DFT results

mBEEF run on YNi2Al in P4/mmm finished: E_f = -0.5 eV per atom
LDA run on Ga4S4TeSe in Imm2 (remark: doubtful: it includes the strain energy of another functional's geometry) finished: E_f = -0.6 eV per atom
optB88-vdW run on Lu2Co2Al in Immm (remark: doubtful: it includes the strain energy of another functional's geometry) finished: E_f = -0.5 eV per atom
HSE06 run on NbNi6Cd in P4/mmm finished: E_f = -0.1 eV per atom
r2SCAN+rVV10 run on RbCrSe2 in R3m finished: E_f = -1.0 eV per atom
PET-OMat-S (machine-learned potential) run on Au2AgGa in I4/mmm (remark: doubtful: it relaxed to a cell whose proportions differ from the given one's by over 8%) finished: E_f = -0.1 eV per atom
HSE06 run on Cd2HgSSe2 in P3m1 finished: E_f = -0.6 eV per atom
SCAN+rVV10 run on Ba2HgIn in Fm-3m finished: E_f = -0.6 eV per atom
MS-PBEl run on SrAu2Al in R-3m (remark: doubtful: it includes the strain energy of another functional's geometry) finished: E_f = -0.7 eV per atom
SCAN run on Mo2GaC in P-6m2 finished: E_f = -0.1 eV per atom
PBEsol run on wurtzite-derived Zn2PN3 finished: E_f = -0.5 eV per atom
GAM run on KBaTi2O6 in Fm-3m (remark: doubtful) finished: E_f = -2.3 eV per atom
PBEsol run on YNiGe in P63/mmc finished: E_f = -0.8 eV per atom
HSE06 run on NiV in Pm-3m finished: E_f = -0.2 eV per atom
PBEsol run on BaYZn in P4/mmm finished: E_f = -0.1 eV per atom
r2SCAN+D3(BJ) run on Pd2PtTeS5 in Cm finished: E_f = -0.4 eV per atom
HSE06 run on Y2Ir2Cd in Immm finished: E_f = -0.8 eV per atom
r²SCAN run on KNa2VO8 in I-42m finished: E_f = -1.4 eV per atom
r²SCAN run on AlInSSe2 in Cc finished: E_f = -0.9 eV per atom
LDA run on monoclinic AlNbO4 (remark: doubtful: it includes the strain energy of another functional's geometry) finished: E_f = -3.3 eV per atom
HSE06 run on Ag5AuIn2 in I4/mmm (remark: doubtful: it includes the strain energy of another functional's geometry) finished: E_f = -0.1 eV per atom
WC run on fluorite-type LuH2 in Fm-3m finished: E_f = -0.7 eV per atom; vs experiment: formation enthalpy = -208 kJ/mol
r²SCAN run on Zr2As2S in I4/mmm finished: E_f = -1.0 eV per atom
PET-OMat-S (machine-learned potential) run on Y2PtCu in Amm2 finished: E_f = -0.8 eV per atom